{"formula": "amorphous InGaZnO4 (cooled at 270 K/ps)", "case": "hydroxyl's O at interstitial H (charge +1)", "xc": "r²SCAN with half a core hole", "remark": "such values missed their lab check; a learned potential made the glass; some sites include a lasting rearrangement of the glass", "photon energy at which the O K-edge absorption cross-section rises to 0.25 Mb (mean of the 6 sites where the absorber is bonded to 1 In, 1 Ga and 1 Zn, 1 eV broadening, calibrated on the experimental ZnO peak) [eV]": 533.93, "mean O K-edge leading-edge position at 0.25 Mb for the 6 sites with 1 In and 2 Zn in the first coordination shell (1 eV broadening, calibrated to the experimental ZnO peak position) [eV]": 533.50, "normalized first moment of the O K-edge absorption spectrum over 528–548 eV (1 eV broadening, calibrated to the measured ZnO peak, 36-site average) [eV]": 540.10, "center of gravity of the O K-edge absorption spectrum between 528 and 548 eV (broadened by 1 eV, calibrated against the measured peak of ZnO, lowest of 36 sites) [eV]": 539.43, "spectral centre of mass of the O K-edge absorption (528 to 548 eV, 1 eV smearing, calibrated using the measured peak of ZnO, maximum among 36 sites) [eV]": 540.70, "1σ width of the distribution of O K-edge spectral centroids over 36 absorbing sites [eV]": 0.30}